First-principles data

compound, symmetry, case, method, surface energy γ [J m⁻²]
Ag1 F3 Ni1, Cmcm, "(130) surface plane, Ag-terminated, with F beneath", r2SCAN+U, 0.57
ordered In0.75Al0.25Sb, I-42m, "(101) surface plane, terminated by a half layer of In, with Sb beneath", r2SCAN+rVV10, 0.78
LaNi2Rh3, P6/mmm, "(0001) surface, ending in half a plane of LaNi2 over 3 Rh", r²SCAN, 2.26
Al4 Mg1 O7, C2/c, "(100) surface plane, O-terminated, with Al beneath", r²SCAN, 0.91